Ge1 La1 S1 [#129] by HSE06 hybrid DFT => density of electronic states g(E) within roughly 0.2 eV on either side of the Fermi level 0.334 states/eV per atom
Br4 Cd1 Cl2 Ir1 Rb1 [#5] by DFT-LDA => heat of formation -1.1 eV per atom
Ca2Na2SeTeF2 [P4mm] by vdW-DF3-opt2 => reciprocal of the direction-averaged inverse hole effective mass 0.684 mₑ
C3 Ta2 Ti1 [#129] by r2SCAN meta-GGA => electrical resistivity at 300 K 21 μΩ·cm
Al5P2As3 [Imm2] by AM05 (remark: doubtful: it includes the strain energy of another functional's geometry) => heat of formation -0.4 eV per atom
Ru5 Si4 Ta1 [#123], at 2 GPa by r2SCAN meta-GGA => cell volume per atom 13 A^3/atom
ordered Zr0.5Hf0.5Se2 [#10] by rVV10 => highest phonon frequency at q = 0 for the cell used in the calculation 227.9 cm-1
Al1 Ga2 N3 [#156], +3% uniaxial strain along [0001] by r2SCAN meta-GGA => cell volume per atom 11 A^3/atom
Nb1 Rh7 [#225] by BLYP => density of electronic states g(E) within roughly 0.2 eV on either side of the Fermi level 1.186 states/eV per atom
Mn1 P1 Se4 [#2] by r2SCAN meta-GGA => density of electronic states g(E) within roughly 0.4 eV on either side of the Fermi level 0.278 states/eV per atom, DOS spin polarization near EF 10.22 %, largest local spin magnetic moment μ_spin 3.006 μ_B
C1 Ge2 Si5 [#160] by DFT-LDA (remark: doubtful: it includes the strain energy of another functional's geometry) => heat of formation 0.3 eV per atom
Ni2 Pt3 Ru1 [#156] by optB88-vdW (remark: doubtful: it includes the strain energy of another functional's geometry) => heat of formation 0.1 eV per atom